Computed values

- Al2 Ga1 N3 [Cm], -0.5% equibiaxial strain in (001): MACE-MPA-0 (machine-learned potential) total energy per atom referenced to zero strain 0.576 meV per atom, ⟨σ<sub>∥</sub>⟩ (tension positive) -1.696 GPa
- C1 Ge1 Si1 Sn1 [P3m1]: r2SCAN meta-GGA (remark: doubtful: it includes the strain energy of another functional's geometry) formation energy from the elements 0.5 eV/atom
- Ga1 O3 Sc1 [C2/m]: GGA-PBEsol average electron effective mass 0.43 m0
- Na1 O6 Sc1 Ti2 [I-42m]: GGA-PBE unit-cell parameter a 5.292 Å, lattice parameter c 7.775 Å, ρ<sub>calc</sub> 3.961 g/cc, mean NN distance 2.034 Å